DFT results

optB88-vdW gives a (001) film of LaRuIn4 (about 15 Å thick (on the ordered crystal's own axes), with Al for the outermost In) a work function Φ of 3.40 eV.

SCAN+rVV10 predicts that the (110) NbPd₂ surface (I4/mmm, #139) (4.7 Å thick film) has a work function Φ of 4.69 eV.

SG4 gives a (001)-cut slab of Ru₆Ti₅W (~13 Å thick ({110} of the parent cubic lattice), outermost Ru replaced by Ir) a work function Φ of 4.33 eV.

HSE06 gives the (100) SbSnTi surface (Fddd, #70) (8.2 Å thick film) a work function Φ of 4.25 eV.